[rev-vdW-DF2] elementary step Al(C2H5)2I* → Al(C2H5)2* + I* on the Al/Cu-terminated η2-CuAl(001) surface, with cell axes ordered b < c < a (remark: this method puts whole depositions too far uphill): reaction energy (each species adsorbed separately) = 0.04 eV
[HSE06] cubic scandium sesquioxide, nitrogen atom occupying an oxygen lattice site complexed with a nitrogen atom occupying an oxygen lattice site (N_O–N_O), most stable configuration of each charge state (remark: not checked against measurements): relaxation volume (charge +3, Fermi level at the valence band top) = 12.0 Å³, relaxation volume (charge +3, Fermi level at the conduction band bottom) = 15.9 Å³